Relaxed structures from a DFT study of Nb on Si's site at the C core of the 90° Shockley partial in SiC (F-43m)

They can include metastable forms and reference structures, such as a clean host or a free molecule. Learned potentials proposed many of the starting structures, and made any amorphous part.

The host after the guest has left (288 C and 288 Si atoms), relaxed in r2SCAN:
576
Lattice="15.0888 -15.1411 0.0158 16.9147 15.1411 -0.0209 0 0 12.3218" pbc="T T T"
C 15.709 -12.927 0.034
Si 17.458 -12.29 0.025
C 12.062 -10.402 0.032
C 17.392 -10.406 0.012
Si 13.842 -9.772 0.022
C 8.447 -7.874 0.03
C 13.825 -7.878 0.012
Si 10.246 -7.232 0.014
Si 6.6 -4.694 0.021
C 6.523 -2.804 0.016
Si 2.868 -2.197 0.029
Si 29.524 -2.21 0.043
C 29.288 -0.319 0.046
Si 0.805 0.322 0.034
Si 6.052 0.357 0.025
Si 29.051 2.842 0.028
C 23.566 4.669 0.044
C 12.869 4.77 -0.008
Si 19.958 5.35 -0.004
Si 25.364 5.341 0.026
Si 14.631 5.385 -0.009
C 19.97 7.25 0.004
C 14.633 7.264 0.002
Si 11.097 7.86 0.006
Si 16.398 7.893 0.001
Si 21.76 7.884 0.015
C 11.065 9.728 0.033
C 16.356 9.781 0.01
C 21.731 9.787 0.008
Si 12.801 10.39 0.026
Si 18.122 10.41 0.007
C 18.022 12.299 0.009
C 27.796 -2.862 0.064
Si 24.328 -2.354 0.145
C 2.611 -0.31 0.051
Si 27.456 0.306 0.079
Si 10.919 0.502 0.128
C 27.272 2.199 0.051
Si 23.578 2.733 0.079
C 23.912 -0.525 0.512
C 22.332 -0.531 1.198
Si 8.819 0.504 1.163
C 9.411 -2.729 1.45
C 20.032 -10.375 1.528
C 16.49 -7.887 1.543
C 21.775 -7.894 1.522
Si 18.258 -7.262 1.533
Si 23.546 -7.304 1.534
C 23.535 -5.457 1.532
C 18.281 -5.383 1.524
C 12.972 -5.341 1.546
Si 20.053 -4.784 1.514
Si 9.369 -4.656 1.514
Si 14.776 -4.723 1.537
C 20.125 -2.905 1.492
C 14.884 -2.831 1.533
Si 21.896 -2.364 1.467
Si 16.703 -2.202 1.516
Si 11.341 -2.147 1.52
C 16.958 -0.316 1.5
Si 13.508 0.333 1.543
Si 18.795 0.308 1.453
C 3.262 2.225 1.547
C 13.654 2.225 1.525
C 18.981 2.198 1.498
C 8.454 2.317 1.462
Si 20.822 2.791 1.496
Si 4.985 2.897 1.522
Si 10.205 2.947 1.515
Si 15.433 2.855 1.521
C 15.499 4.743 1.529
C 20.861 4.7 1.529
C 10.223 4.795 1.526
Si 6.699 5.392 1.5
Si 11.99 5.388 1.531
Si 17.279 5.371 1.528
C 11.985 7.254 1.543
C 17.29 7.263 1.539
Si 13.742 7.886 1.542
Si 19.072 7.89 1.542
C 19.038 9.787 1.548
Si 20.819 10.43 1.547
Si 17.1 12.934 1.549
C 16.886 14.826 1.548
C 13.06 -12.921 1.585
Si 14.821 -12.29 1.576
C 14.744 -10.401 1.563
Si 11.159 -9.77 1.574
Si 16.509 -9.773 1.553
C 11.144 -7.863 1.559
Si 7.549 -7.226 1.571
Si 12.94 -7.239 1.553
C 7.551 -5.293 1.557
Si 25.276 -4.812 1.596
C 3.821 -2.814 1.571
Si 26.912 -2.237 1.619
Si 5.607 -2.145 1.579
C 5.335 -0.259 1.622
C 11.763 -0.296 1.579
Si 3.479 0.34 1.58
Si 30.176 0.325 1.565
Si 26.354 2.815 1.6
C 26.286 4.721 1.567
Si 22.669 5.322 1.572
C 22.674 7.249 1.557
C 13.702 9.767 1.555
Si 15.453 10.406 1.551
C 15.357 12.293 1.554
C 25.223 -2.944 1.662
C 26.641 -0.345 1.665
C 24.562 2.131 1.657
Si 24.774 0.238 1.916
C 9.096 -0.275 2.892
Si 21.555 0.238 2.854
C 22.678 -3.027 3.04
Si 19.349 -2.226 3.03
Si 8.602 -2.101 3.023
C 19.668 -0.344 2.962
C 21.738 2.134 3.025
C 11.02 2.239 3.049
Si 18.103 2.841 3.041
Si 7.582 2.942 3.012
C 7.583 4.796 3.035
C 15.719 -12.924 3.116
Si 17.469 -12.288 3.108
C 12.074 -10.394 3.114
C 17.399 -10.403 3.093
Si 13.851 -9.766 3.104
Si 19.153 -9.765 3.079
C 8.45 -7.871 3.111
C 13.833 -7.874 3.092
C 19.133 -7.893 3.073
Si 20.896 -7.282 3.064
Si 10.244 -7.218 3.096
Si 15.615 -7.25 3.083
C 15.651 -5.36 3.075
C 20.902 -5.424 3.059
C 10.26 -5.293 3.077
Si 22.668 -4.855 3.065
Si 12.085 -4.696 3.085
Si 17.436 -4.734 3.064
Si 6.652 -4.635 3.104
C 27.835 -2.877 3.125
C 12.169 -2.799 3.089
C 17.549 -2.844 3.052
C 6.644 -2.668 3.101
Si 2.862 -2.199 3.107
Si 14.03 -2.185 3.075
C 2.623 -0.308 3.107
C 14.309 -0.302 3.093
C 29.366 -0.318 3.11
Si 0.824 0.324 3.103
Si 10.87 0.349 3.082
Si 16.122 0.328 3.055
Si 27.566 0.315 3.127
C 16.297 2.217 3.054
C 27.304 2.208 3.132
C 5.825 2.347 3.074
Si 12.795 2.86 3.061
Si 29.072 2.853 3.11
C 12.849 4.742 3.069
C 18.167 4.736 3.062
C 23.577 4.668 3.124
Si 25.372 5.346 3.107
Si 9.346 5.397 3.062
Si 14.62 5.371 3.069
Si 19.967 5.353 3.067
C 9.339 7.25 3.067
C 14.625 7.255 3.079
C 19.98 7.261 3.079
Si 11.102 7.861 3.085
Si 16.394 7.888 3.08
Si 21.775 7.903 3.091
C 11.079 9.723 3.107
C 16.353 9.777 3.089
C 21.762 9.828 3.087
Si 12.817 10.382 3.099
Si 18.119 10.408 3.088
C 18.019 12.298 3.089
Si 14.467 12.929 3.098
Si 24.362 -2.355 3.243
Si 6.012 0.496 3.225
Si 23.608 2.729 3.162
C 23.985 -0.527 3.687
C 22.389 -0.495 4.318
Si 8.108 0.508 4.251
Si 18.808 0.309 4.523
C 8.443 2.317 4.546
C 14.746 -10.401 4.645
C 20.032 -10.367 4.629
Si 16.512 -9.77 4.634
C 11.146 -7.862 4.635
C 16.494 -7.883 4.624
C 21.779 -7.885 4.607
Si 18.264 -7.254 4.613
Si 23.548 -7.286 4.621
Si 7.547 -7.226 4.648
Si 12.942 -7.239 4.63
C 18.292 -5.373 4.605
C 23.545 -5.431 4.622
C 7.55 -5.296 4.643
C 12.976 -5.344 4.62
Si 20.067 -4.766 4.596
Si 9.366 -4.657 4.629
Si 14.78 -4.724 4.613
C 20.152 -2.887 4.58
C 3.802 -2.833 4.642
C 14.894 -2.835 4.605
C 9.404 -2.73 4.621
Si 21.93 -2.321 4.56
Si 16.711 -2.201 4.589
Si 5.571 -2.146 4.641
Si 11.299 -2.149 4.644
C 26.802 -0.362 4.644
C 16.98 -0.316 4.573
Si 13.445 0.345 4.627
C 3.255 2.227 4.638
C 13.643 2.228 4.603
C 18.982 2.199 4.57
Si 20.816 2.799 4.564
Si 4.981 2.905 4.626
Si 10.199 2.901 4.588
Si 15.431 2.852 4.594
C 15.496 4.742 4.607
C 20.859 4.706 4.602
C 26.293 4.725 4.647
C 10.219 4.766 4.596
Si 22.665 5.331 4.64
Si 6.702 5.395 4.586
Si 11.985 5.377 4.611
Si 17.28 5.367 4.604
C 11.983 7.246 4.623
C 17.288 7.259 4.618
C 22.671 7.254 4.633
Si 13.743 7.879 4.622
Si 19.07 7.885 4.621
C 13.706 9.755 4.634
C 19.033 9.78 4.626
Si 15.456 10.402 4.633
Si 20.812 10.42 4.627
C 15.365 12.291 4.639
Si 17.109 12.934 4.635
C 16.915 14.827 4.635
C 13.062 -12.925 4.675
Si 14.824 -12.292 4.661
Si 11.162 -9.767 4.652
Si 25.3 -4.822 4.672
C 25.284 -2.972 4.726
Si 26.968 -2.258 4.668
C 5.16 -0.284 4.694
C 11.584 -0.265 4.683
Si 3.416 0.333 4.668
Si 30.2 0.321 4.651
C 24.591 2.131 4.747
Si 26.369 2.823 4.679
Si 25.045 0.251 4.98
C 7.825 -0.285 5.963
C 19.651 -0.34 6.044
Si 21.532 0.262 5.97
Si 20.907 -7.259 6.146
C 20.926 -5.385 6.143
Si 17.434 -4.733 6.144
C 22.753 -2.904 6.144
C 17.543 -2.844 6.131
Si 14.038 -2.193 6.144
Si 19.343 -2.221 6.109
Si 8.319 -2.137 6.097
C 14.308 -0.309 6.138
Si 16.115 0.325 6.11
C 16.293 2.214 6.129
C 21.709 2.156 6.097
C 11.078 2.346 6.142
Si 18.099 2.838 6.116
Si 7.592 2.93 6.099
Si 12.83 2.904 6.144
C 18.163 4.73 6.141
C 7.582 4.785 6.119
Si 19.961 5.345 6.146
Si 9.347 5.383 6.135
C 9.341 7.237 6.141
C 15.715 -12.925 6.205
Si 17.463 -12.286 6.192
C 12.061 -10.407 6.195
C 17.399 -10.398 6.176
Si 13.843 -9.773 6.186
Si 19.151 -9.746 6.162
C 8.446 -7.875 6.191
C 13.827 -7.878 6.173
C 19.138 -7.872 6.155
Si 15.611 -7.252 6.164
Si 10.244 -7.234 6.175
C 15.647 -5.361 6.155
C 10.273 -5.322 6.156
Si 22.698 -4.791 6.156
Si 6.599 -4.694 6.182
Si 12.092 -4.71 6.16
C 27.838 -2.908 6.206
C 6.522 -2.803 6.177
C 12.198 -2.819 6.152
Si 2.869 -2.198 6.196
C 2.617 -0.31 6.223
C 29.372 -0.332 6.196
Si 0.816 0.322 6.213
Si 27.582 0.273 6.182
Si 6.05 0.358 6.187
C 27.281 2.168 6.22
C 5.877 2.253 6.15
Si 23.559 2.758 6.213
Si 29.054 2.838 6.198
C 23.559 4.683 6.188
C 12.869 4.771 6.152
Si 25.358 5.339 6.183
Si 14.631 5.385 6.151
C 19.97 7.247 6.16
C 14.632 7.265 6.164
Si 11.102 7.853 6.169
Si 16.398 7.892 6.162
Si 21.759 7.884 6.171
C 11.077 9.714 6.199
C 16.355 9.779 6.174
C 21.73 9.787 6.168
Si 12.82 10.363 6.179
Si 18.122 10.409 6.171
C 18.023 12.298 6.178
Si 14.465 12.914 6.186
Si 24.521 -2.328 6.315
Si 10.919 0.502 6.287
C 25.056 -0.509 6.774
Si 8.819 0.503 7.323
C 9.411 -2.731 7.61
C 26.563 -0.49 7.556
C 22.152 -0.387 7.568
C 16.938 -0.318 7.649
Si 18.76 0.309 7.604
C 8.455 2.316 7.622
Si 14.814 -12.296 7.743
C 14.739 -10.406 7.726
C 20.033 -10.373 7.69
Si 11.132 -9.8 7.733
Si 16.507 -9.773 7.715
C 11.131 -7.883 7.719
C 16.49 -7.886 7.704
C 21.775 -7.891 7.683
Si 12.93 -7.251 7.713
Si 18.26 -7.255 7.695
Si 23.545 -7.304 7.691
Si 7.546 -7.228 7.731
C 23.537 -5.458 7.692
C 18.288 -5.373 7.686
C 7.55 -5.295 7.718
C 12.965 -5.35 7.705
Si 20.061 -4.761 7.68
Si 9.367 -4.658 7.674
Si 14.77 -4.728 7.695
C 20.14 -2.875 7.661
C 3.82 -2.816 7.736
C 14.878 -2.835 7.689
Si 21.912 -2.28 7.665
Si 16.694 -2.204 7.668
Si 5.607 -2.146 7.742
Si 11.341 -2.149 7.679
C 11.764 -0.297 7.736
Si 3.48 0.34 7.749
Si 13.51 0.332 7.697
Si 30.151 0.314 7.748
C 3.264 2.225 7.712
C 13.656 2.224 7.683
C 18.969 2.196 7.653
Si 26.266 2.73 7.746
Si 20.802 2.8 7.657
Si 4.986 2.898 7.684
Si 10.206 2.945 7.675
Si 15.436 2.852 7.677
C 15.5 4.742 7.689
C 20.854 4.705 7.688
C 26.245 4.67 7.722
C 10.224 4.792 7.685
Si 22.659 5.328 7.725
Si 6.699 5.394 7.66
Si 11.991 5.384 7.693
Si 17.282 5.367 7.687
C 11.985 7.248 7.709
C 17.291 7.26 7.701
C 22.67 7.251 7.715
Si 13.742 7.882 7.709
Si 19.073 7.887 7.703
C 13.7 9.762 7.728
C 19.037 9.784 7.711
Si 15.451 10.402 7.72
Si 20.818 10.427 7.71
C 15.352 12.288 7.731
Si 17.095 12.932 7.721
C 16.872 14.823 7.729
C 13.05 -12.933 7.756
Si 25.281 -4.845 7.773
Si 26.946 -2.325 7.752
C 5.335 -0.26 7.786
C 24.38 2.108 7.81
C 25.249 -3.006 7.863
Si 23.887 0.233 7.983
C 9.098 -0.276 9.051
Si 21.306 0.253 9.093
Si 19.149 -9.769 9.24
C 19.127 -7.898 9.234
Si 15.604 -7.259 9.243
Si 20.89 -7.289 9.225
C 15.639 -5.369 9.234
C 20.892 -5.433 9.219
C 10.256 -5.3 9.236
Si 22.657 -4.869 9.22
Si 12.08 -4.701 9.245
Si 17.422 -4.741 9.224
C 22.655 -3.047 9.198
C 17.521 -2.853 9.21
C 12.165 -2.803 9.248
Si 14.024 -2.189 9.234
Si 19.306 -2.232 9.194
Si 8.603 -2.103 9.184
C 19.521 -0.342 9.163
Si 10.873 0.348 9.242
Si 16.107 0.324 9.215
Si 27.309 0.264 9.25
C 21.654 2.143 9.221
C 11.022 2.238 9.209
C 16.294 2.213 9.215
C 5.827 2.345 9.234
Si 18.097 2.839 9.206
Si 7.583 2.939 9.172
Si 12.797 2.857 9.221
C 12.85 4.739 9.231
C 18.166 4.734 9.224
C 7.583 4.792 9.193
Si 9.346 5.39 9.219
Si 14.621 5.369 9.232
Si 19.965 5.352 9.233
C 9.338 7.24 9.223
C 14.625 7.254 9.246
C 19.98 7.26 9.242
Si 16.394 7.886 9.244
C 21.762 9.825 9.249
C 15.715 -12.928 9.28
Si 17.465 -12.291 9.27
C 12.046 -10.423 9.272
C 17.395 -10.407 9.254
Si 13.832 -9.784 9.263
C 8.443 -7.882 9.27
C 13.82 -7.888 9.252
Si 10.236 -7.228 9.255
Si 6.652 -4.637 9.265
C 27.803 -2.88 9.319
C 6.645 -2.67 9.263
Si 2.859 -2.201 9.272
Si 29.519 -2.217 9.284
C 2.614 -0.31 9.274
C 14.301 -0.305 9.251
C 29.215 -0.331 9.256
Si 0.809 0.322 9.274
C 27.224 2.162 9.277
Si 23.52 2.757 9.332
Si 29.022 2.817 9.263
C 23.546 4.68 9.29
Si 25.352 5.329 9.265
Si 11.1 7.85 9.254
Si 21.775 7.9 9.254
C 11.072 9.707 9.288
C 16.35 9.775 9.256
Si 12.804 10.375 9.276
Si 18.118 10.406 9.252
C 18.014 12.296 9.256
Si 24.322 -2.353 9.389
Si 6.015 0.495 9.386
C 23.77 -0.525 9.772
Si 8.111 0.507 10.412
C 22.24 -0.553 10.45
C 20.099 -2.918 10.735
Si 21.863 -2.382 10.711
Si 18.732 0.311 10.718
C 8.444 2.316 10.707
Si 10.2 2.899 10.749
Si 6.698 5.385 10.744
C 13.034 -12.933 10.823
Si 14.806 -12.301 10.815
C 14.733 -10.411 10.803
C 20.029 -10.375 10.789
Si 11.147 -9.781 10.811
Si 16.502 -9.78 10.793
C 11.138 -7.872 10.795
C 16.482 -7.894 10.784
C 21.772 -7.9 10.764
Si 18.251 -7.268 10.773
Si 23.543 -7.308 10.774
Si 7.546 -7.23 10.81
Si 12.934 -7.247 10.791
C 23.529 -5.465 10.77
C 12.969 -5.351 10.78
C 18.271 -5.39 10.764
C 7.55 -5.299 10.803
Si 20.041 -4.793 10.756
Si 25.267 -4.818 10.836
Si 9.365 -4.66 10.789
Si 14.771 -4.73 10.774
C 3.803 -2.835 10.802
C 14.881 -2.841 10.767
C 9.404 -2.732 10.782
Si 11.298 -2.15 10.805
Si 16.691 -2.207 10.754
Si 5.572 -2.147 10.801
C 11.583 -0.267 10.845
C 16.934 -0.321 10.751
Si 3.417 0.331 10.826
Si 13.445 0.343 10.792
Si 30.107 0.315 10.804
C 3.255 2.224 10.797
C 13.643 2.225 10.766
C 18.957 2.201 10.75
Si 15.431 2.849 10.758
Si 20.789 2.808 10.757
Si 26.321 2.799 10.835
Si 4.98 2.901 10.786
C 15.497 4.739 10.769
C 20.849 4.711 10.779
C 26.274 4.708 10.806
C 10.219 4.764 10.757
Si 22.657 5.331 10.818
Si 11.985 5.374 10.774
Si 17.28 5.365 10.768
C 11.983 7.242 10.789
C 17.289 7.257 10.78
C 22.669 7.253 10.801
Si 13.74 7.882 10.79
Si 19.071 7.884 10.784
C 13.697 9.764 10.808
C 19.034 9.778 10.788
Si 15.448 10.407 10.798
Si 20.813 10.419 10.788
C 15.344 12.297 10.806
Si 17.091 12.934 10.795
C 16.858 14.826 10.789
C 25.204 -2.95 10.903
Si 26.886 -2.244 10.861
C 26.559 -0.357 10.894
C 5.162 -0.286 10.853
C 24.524 2.139 10.891
Si 24.693 0.244 11.124
C 7.827 -0.286 12.124
Si 21.495 0.22 12.085
C 19.623 -0.348 12.207
Si 19.144 -9.758 12.321
C 19.124 -7.892 12.314
Si 15.607 -7.255 12.325
Si 20.89 -7.29 12.304
C 15.64 -5.364 12.317
C 20.892 -5.435 12.298
C 10.273 -5.322 12.317
Si 22.658 -4.873 12.302
Si 12.092 -4.71 12.322
Si 17.425 -4.741 12.306
C 22.657 -3.049 12.272
C 17.528 -2.851 12.294
C 12.197 -2.819 12.315
Si 14.036 -2.194 12.31
Si 19.321 -2.234 12.27
Si 8.32 -2.138 12.257
C 14.302 -0.31 12.309
Si 16.104 0.324 12.29
C 21.715 2.125 12.269
C 16.287 2.214 12.299
C 5.877 2.251 12.31
C 11.077 2.347 12.304
Si 18.091 2.841 12.292
Si 7.592 2.928 12.26
Si 12.83 2.903 12.307
C 18.16 4.733 12.309
C 7.581 4.783 12.28
Si 9.346 5.382 12.296
C 9.338 7.235 12.302
